{"formula": "Ni10Pd6B", "sg": "Im-3m", "xc": "r2SCAN", "computed band gap [eV]": 0.00}
{"formula": "Ta2NbO7F", "sg": "Cmmm", "xc": "HSE06", "computed band gap [eV]": 2.33}
{"formula": "Mg₂O₃Zn", "sg": "C2/m", "xc": "HSE06", "computed band gap [eV]": 4.95}
{"formula": "CaFe2O4-type strontium indium oxide", "measured": "band gap = 3.6 eV (tunnel structure)", "xc": "HSE06", "computed band gap [eV]": 3.46}